amorphous germanium-arsenic-tellurium-selenium (11 at.% Ge, 11 at.% As, 16 at.% Te and 62 at.% Se) / r²SCAN with HSE06's shift (remark: a learned potential made the glass) / refractive index (1550 nm): 2.881
amorphous germanium-arsenic-antimony-selenium (12 at.% Ge, 31 at.% As, 9 at.% Sb and 48 at.% Se) / r²SCAN with HSE06's shift (remark: a learned potential made the glass) / refractive index (1550 nm): 2.992
amorphous Si-Mg-O (cation ratio Si:Mg = 75:25) / r²SCAN+rVV10 (remark: a learned potential made the glass) / mass density ρ_m: 2.47 g/cm3
amorphous HfAl2O5, Ge on Al's site / hybrid DFT (HSE06) (remark: this method failed its lab check; a learned potential made the glass) / standard deviation over sites of the +1/0 transition level above the valence band edge: 0.38 eV / standard deviation over sites of the 0/-1 transition level above the valence band edge: 0.38 eV / standard deviation over sites of the +1/-1 transition level above the valence band edge: 0.18 eV
amorphous Ge22Se78 / r²SCAN with HSE06's shift (remark: a learned potential made the glass) / refractive index (1550 nm): 2.449
amorphous C65Si17N11H7 at 2.891 g/cm³ / r²SCAN+rVV10 (remark: a learned potential made the glass; the alloy has partly unmixed) / vibrational specific heat (harmonic, T = 500 K): 1.14 J g⁻¹ K⁻¹ / vibrational specific heat (harmonic, T = 600 K): 1.27 J g⁻¹ K⁻¹
amorphous Ta-Al-Ge-O (cation ratio Ta:Al:Ge = 51:26:23) / r²SCAN+rVV10 (remark: a learned potential made the glass) / average Born dynamical charge of aluminum: 3.15 e / average Born dynamical charge of germanium: 3.67 e / average Born dynamical charge of oxygen: -2.13 e / average Born dynamical charge of tantalum: 5.61 e
amorphous arsenic-tellurium-selenium (25 at.% As, 21 at.% Te and 54 at.% Se) / r²SCAN+rVV10 (remark: a learned potential made the glass; this method failed its lab check; its conductivities tend to be low) / κ_AF at 600 K: 0.147 W/m-K